DFT results

PBEsol+U+D3(BJ) gives LuGeBi (space group Cmcm) a N(E) within ~0.2 eV of E_F of 0.368 states/eV per atom. PET-OMat-S (machine-learned potential) gives TaNb₅N₃ (space group Cm) (remark: without LO-TO splitting) a top zone-centre optical mode of 578 1/cm.